{"formula": "lone Au atom on a substrate-free pristine 1T-PtSe₂ single layer", "xc": "rev-vdW-DF2 on r2SCAN+rVV10 geometries", "remark": "not checked against measurements", "barrier to pass through the sheet from where it lands [eV]": 2.39}
{"formula": "W", "sg": "Im-3m", "xc": "LAK", "remark": "not checked against measurements", "ballistic conductance per area (across the (001) plane) [×10¹⁵ S/m²]": 0.781, "ballistic conductance per area (across the (110) plane) [×10¹⁵ S/m²]": 0.698, "ballistic conductance per area (across the (111) plane) [×10¹⁵ S/m²]": 0.736, "ballistic conductance per area (mean over all planes) [×10¹⁵ S/m²]": 0.738}
{"formula": "RhSi", "sg": "Pnma", "case": "C on Si's site", "xc": "DFT (r2SCAN)", "remark": "not checked against measurements", "formation energy relative to that of C's most stable site (extreme Rh-rich limit, where a native defect costs no energy) [eV]": 0.00, "formation energy relative to that of C's most stable site (extreme Si-rich limit, where a native defect costs no energy) [eV]": 2.62, "formation energy relative to that of C's most stable site (chemical potentials midway between their two extremes) [eV]": 0.01}
{"formula": "wurtzite-type AlN with lanthanum substituted on 16.7% of the cation sites", "case": "unstressed, disorder represented by a single Al₄₀La₈N₄₈ quasirandom cell", "xc": "DFT-LDA", "remark": "the same calculation in r2SCAN+rVV10 missed its lab check", "electromechanical coupling kt² [%]": 5.0}
{"formula": "hydroxylated (101) surface of α-cristobalite SiO₂, 4.9 OH nm⁻², all single silanols", "case": "reaction Ru(chd)(CO)3 → Ru(chd)(CO)2* + CO (neutral ligand's displacement; chd = 1,3-cyclohexadiene), A = 1.63 nm² per surface cell", "xc": "r2SCAN+rVV10", "remark": "not checked against measurements", "adsorption energy before reaction (negative if bound) [eV]": -0.65, "reaction energy (from the separated reactants to the separated products) [eV]": 0.92, "reaction energy (from the separated reactants to the separated products, at the best site found) [eV]": 0.74, "reaction energy (from the separated reactants to the adsorbed products, before desorption) [eV]": 0.73, "desorption energy of the gaseous product [eV]": 0.19}
{"formula": "the gas-phase dissociation VOBr3 → VOBr2 + Br", "xc": "CCSD(T)//ωB97X-D3(BJ)", "remark": "not checked against measurements; some of this molecule's thresholds have a large triples correction", "bond dissociation energy at 0 K [eV]": 2.87}
{"formula": "Pt at the symmetric [1-210] tilt grain boundary with (10-12) boundary plane in hcp Ru", "case": "solute concentration at the boundary of 1 atom/0.69 nm²", "xc": "DFT (PBEsol)", "remark": "the same calculation in r2SCAN missed its lab check", "segregation energy from a substitutional site in bulk Ru (negative if bound) (most stable site) [eV]": -0.17}
{"formula": "glassy InGaZnO₄", "case": "O atom (neighbours Ga at 1.87 Å (which has 4 O), In at 2.16 Å (5 O), In at 2.21 Å (5 O), In at 2.36 Å (5 O); 2.32 Å from the defect) at interstitial H (charge -1; as H on metal; nearest metals In at 2.1 Å, In at 2.1 Å, Zn at 2.7 Å, Ga at 2.7 Å and In at 2.7 Å)", "xc": "HSE06 on r2SCAN geometries", "remark": "such values missed their lab check; a learned potential made the glass; usually not the lowest form at this charge", "quadrupole coupling C_Q of ¹⁷O [MHz]": 2.13, "field-gradient asymmetry η": 0.41}
{"formula": "clean (110) facet of Mo", "case": "reaction Hf(NMe2)4 → C8H23HfN4* + H* (by C-H scission; Hf(NMe2)4 = tetrakis(dimethylamido)hafnium) at a full inhibitor layer of butanal (bound by butanal → C4H7O* + ½ H2; 5.9 per nm²), A = 1.54 nm², P = 10 Pa", "xc": "transition-state theory on r2SCAN+rVV10", "remark": "not checked against measurements; a higher saddle may lie on the way; with estimated vibrations", "Arrhenius activation energy of the reaction from the adsorbed state (250 °C) [eV]": 2.80, "log10 of the prefactor of the reaction from the adsorbed state in s⁻¹ (250 °C)": 9.1, "log10 of the rate constant of the reaction from the adsorbed state in s⁻¹ (250 °C)": -17.8, "log10 of the reaction probability per collision (250 °C)": -32.2}
{"formula": "isolated neutral As–Pb diatomic system", "case": "collision: head-on, energy: CM frame, electronic state: lowest found", "xc": "scalar-relativistic r2SCAN", "remark": "not checked against measurements; lacks spin-orbit coupling, which matters here", "distance of closest approach (at 1 eV) [Å]": 1.928, "distance of closest approach (at 3 eV) [Å]": 1.843, "distance of closest approach (at 10 eV) [Å]": 1.670, "distance of closest approach (at 30 eV) [Å]": 1.450, "distance of closest approach (at 100 eV) [Å]": 1.181}
{"formula": "pristine m-HfO₂(-111)", "case": "ordered monolayer of the phosphonic acid C6H7O3P (R-PO(OH)2 → RPO3H* + H*, R = phenyl, H* on a surface anion), 1-molecule cell, 2.29 molecules/nm²", "xc": "BEEF-vdW on rev-vdW-DF2 geometries", "remark": "not checked against measurements; protons moved, so the layer isn't quite the equation's product", "reaction energy per molecule (from the uncoated surface and the gas, negative if favourable) [eV]": -3.14}
{"formula": "hydroxylated alpha-Al₂O₃ (0001) surface with 15.3 bridging OH groups per square nanometre", "case": "reaction O-SiMe3* + AlMe3 → O-AlMe2* + SiMe4 (inhibitor's displacement; following O-H* + SiMe3(NMe2) → O-SiMe3* + HNMe2; the grafted Si is bonded to one O of the surface), A = 1.37 nm² per surface cell", "xc": "r2SCAN+rVV10", "remark": "not checked against measurements", "adsorption energy before reaction (negative if bound) [eV]": -0.67, "reaction energy (from the separated reactants to the separated products, at the best site found) [eV]": -1.39}
{"formula": "dissociation of adsorbed CHCHCHC into adsorbed CHCHCH and adsorbed C on the Si-terminated (112) surface of tetragonal WSi₂", "xc": "r2SCAN+rVV10//rev-vdW-DF2", "remark": "the same calculation in rev-vdW-DF2 missed its lab check; the surface itself rearranges; the barrier may be too low, as DFT didn't follow the whole path; a much lower path may exist", "activation barrier from the adsorbed reactant [eV]": 1.84}
{"formula": "gas-phase reaction GaH2(NiPr2) → GaH + HNiPr2", "xc": "transition-state theory on r2SCAN-D4//PBE0-D3(BJ)", "remark": "not checked against measurements", "log10 of the high-pressure rate constant in s⁻¹ (200 °C)": -11.2, "log10 of the high-pressure rate constant in s⁻¹ (300 °C)": -6.9, "log10 of the high-pressure rate constant in s⁻¹ (400 °C)": -3.8}
{"formula": "anatase TiO2 with 1 Pb for Ti and 2 Ta for Ti in 8 formula units", "case": "lowest arrangement found, stress-free", "xc": "DFT (PBEsol)", "remark": "the same calculation in r2SCAN+rVV10 missed its lab check; these methods wrongly put other TiO2 phases below rutile", "energy relative to the rutile phase [meV per formula unit]": -122.5}
{"formula": "BN", "sg": "F-43m", "case": "P on B's site", "xc": "hybrid DFT (HSE06)", "remark": "a charge may not be stable", "zero phonon line (hole capture at charge +1) [eV]": 4.28, "relaxation energy (hole capture at charge +1) [eV]": 1.49, "mean phonon energy (hole capture at charge +1) [meV]": 103, "lower bound on the Huang Rhys factor (hole capture at charge +1)": 14.5, "classical barrier to nonradiative capture (hole capture at charge +1) [eV]": 1.30, "emission peak if radiative (hole capture at charge +1) [eV]": 2.79}
{"formula": "Cl/Si(001)-(2×1) with ε∥ = +3.0%", "case": "reaction SiCl2(g) + Cl* → SiCl3* (insertion in a surface bond) at a surface Si atom, A = 2.51 nm² per surface cell", "xc": "transition-state theory on RPBE//r2SCAN+rVV10", "remark": "not checked against measurements", "log10 of the rate of crossing the barrier in s⁻¹ (from the gas at 1 Torr, per free site, 400 °C)": -6.1, "log10 of the rate of crossing the barrier in s⁻¹ (from the gas at 1 Torr, per free site, 600 °C)": -4.4, "log10 of the rate of crossing the barrier in s⁻¹ (from the gas at 1 Torr, per free site, 800 °C)": -3.2, "log10 of the rate of crossing the barrier in s⁻¹ (from the gas at 1 Torr, per free site, 1000 °C)": -2.4}
{"formula": "the reaction Rh(hfac)(CO)2* + O* → Rh(CF3C(O)CC(CF3)O)(CO)2* + OH* on Rh(211)", "case": "hfac: hexafluoroacetylacetonate", "xc": "harmonic transition-state theory on r2SCAN+rVV10//rev-vdW-DF2", "remark": "the same calculation in rev-vdW-DF2 missed its lab check on barriers; the slab's lower magnetic state isn't used", "log10 of the forward rate constant in s⁻¹ (200 °C, per site at unit coverages)": -7.7, "log10 of the forward rate constant in s⁻¹ (300 °C, per site at unit coverages)": -4.4, "log10 of the forward rate constant in s⁻¹ (400 °C, per site at unit coverages)": -2.0, "log10 of the backward rate constant in s⁻¹ (300 °C, per site at unit coverages)": -6.4}
{"formula": "amorphous In-Zn oxide (In:Zn = 2:1)", "case": "In atom (bonded to 5 O at 2.12 to 2.15 Å), defect-free, quenched sample 2", "xc": "r2SCAN with semicore states", "remark": "such values missed their lab check, which had only other elements; a learned potential made the glass", "quadrupole coupling C_Q of ¹¹⁵In [MHz]": -133}
{"formula": "gas-phase reaction Al(CH3CH(CH2)CH3)2(N(CH3)2) → Al(CH3CH(CH2)CH2)(CH3CH(CH2)CH3) + HN(CH3)2", "xc": "transition-state theory on PBE0-D3(BJ) with Lindemann falloff", "remark": "the same calculation in ωB97M-V missed its lab check on main-group rates; the saddle lies below the separated products", "log10 of the rate constant in s⁻¹ (300 °C, in 100 Pa of N2)": -1.4}
{"formula": "interstitial Ru solute atom in amorphous Si:H with c_H = 10 at.%", "case": "total cell charge 0, mean over cells of the lowest-energy site", "xc": "DFT (r2SCAN)", "remark": "a learned potential made the glass", "net spin moment [μB]": 0}
{"formula": "AlCl₃ on H-terminated Ge(111), all top-layer Ge dangling bonds capped by H", "case": "undissociated, 0.80 molecules/nm²", "xc": "r2SCAN+rVV10", "net Bader charge on the adsorbate [e]": -0.03, "vacuum level shift on adsorption [eV]": 0.82}
{"formula": "a free-standing (111) film of 8 cation layers cut from non-polar orthorhombic (Pbcn) ZrO2", "case": "indexed on a 5.0 × 5.6 × 5.2 Å cell, bare", "xc": "one-shot HSE06 on r2SCAN+rVV10 orbitals and geometries", "remark": "not checked against measurements; the Pbcn crystal isn't quite a minimum; it may have no barrier to the lower form; only metastable", "surface energy (mean of both faces) [J/m2]": 1.2, "energy relative to the bulk monoclinic (P21/c) phase [meV per cation]": 336.7}
{"formula": "amorphous Ga-Zn oxide (Ga:Zn = 1:5)", "case": "Zn atom (bonded to 4 O at 1.95 to 2.03 Å), defect-free, quenched sample 2", "xc": "LAK on r2SCAN geometries", "remark": "such values missed their lab check; a learned potential made the glass", "quadrupole coupling C_Q of ⁶⁷Zn [MHz]": -12.1}